First-principles data

Calculations on silver at the Σ3 (112)[11̄0] symmetric tilt grain boundary in fcc copper (one segregated atom for every 0.63 nm² of boundary) with r2SCAN meta-GGA (remark: not checked against measurements) yield a FS segregation energy with the solute staying at the site exposed by cleavage, substitutional site in bulk Cu as zero (negative = bound) of -0.44 eV.